Simulation summary

silanol-terminated SiO₂(101) in the α-cristobalite structure, αOH = 4.9 OH/nm² (single silanols only), reaction O-Si(nPr)(OMe)2* + H2O + H2O → O-Si(nPr)(OH)(OMe)* + MeOH + H2O (co-reactant's ligand exchange; following O-H* + Si(nPr)(OMe)3 → O-Si(nPr)(OMe)2* + MeOH; the grafted Si is bonded to one O of the surface), 1.63 nm² simulation cell; ωB97M-V//r2SCAN+rVV10 with a CCSD(T) cluster correction (remark: r2SCAN+rVV10 missed its lab check on barriers); Ea (relative to the adsorbed state) 1.37 eV; apparent activation energy (TS relative to the separated reactants) 0.26 eV; backward barrier from the adsorbed products 1.15 eV; maximum uphill energy along the full pathway through desorption, from any state to any later one 1.42 eV